| Formula | Space group | Case | Functional | Remark | Result |
|---|---|---|---|---|---|
| alpha-Al2O3 | R-3c | F on O's site next to a vacancy of O, charge 0, spin 1/2, about C1 symmetry, nucleus: O with 4 Al at 1.85 to 1.97 Å, 3.37 Å from the atom with the most spin | PBEsol on HSE06 geometries | - | isotropic ¹⁷O hyperfine coupling a -30.2 MHz; axial ¹⁷O hyperfine coupling b (A∥ = a + 2b) -2.78 MHz; quadrupole coupling eQVzz/h of ¹⁷O 2.09 MHz; net spin on the atom (in its Voronoi cell) 0.022 electrons |
| hafnon (hafnium orthosilicate) | - | Ge on the Hf site, charge -1, spin 1/2, about C2v symmetry, nucleus: O with 1 Si at 1.62 Å, 1 Ge at 2.10 Å and 1 Hf at 2.12 Å, 2.1 Å from the atom with the most spin, mean of 2 alike | PBEsol on HSE06 geometries | this charge is never the stable one | isotropic ¹⁷O hyperfine coupling a -11.8 MHz; axial ¹⁷O hyperfine coupling b (A∥ = a + 2b) -6.55 MHz; quadrupole coupling eQVzz/h of ¹⁷O 3.19 MHz; net spin on the atom (in its Voronoi cell) 0.041 electrons |
| ordered Hf<sub>0.5</sub>Zr<sub>0.5</sub>O<sub>2</sub> | Pc | Ga on the Hf site, polar orthorhombic phase, Hf and Zr in alternate (001) planes, charge -2, spin 1/2, about C1 symmetry, nucleus: O with 1 Ga at 1.99 Å and 2 Zr at 2.01 to 2.13 Å, 1.99 Å from the atom with the most spin | r²SCAN on HSE06 geometries | this charge is never the stable one; in a test radical the isotropic part was over 25% off the all-electron value | isotropic ¹⁷O hyperfine coupling a -33.0 MHz; axial ¹⁷O hyperfine coupling b (A∥ = a + 2b) -4.50 MHz |
| alpha-quartz silicon dioxide | P3<sub>2</sub>21 | pair made of C on the O site and the F interstitial, charge 0, spin 1/2, about C1 symmetry, nucleus: O with 2 Si at 1.61 Å, 2.77 Å from the atom with the most spin | r²SCAN on HSE06 geometries | in a test radical the isotropic part was over 25% off the all-electron value | isotropic ¹⁷O hyperfine coupling a -7.33 MHz; axial ¹⁷O hyperfine coupling b (A∥ = a + 2b) -3.13 MHz |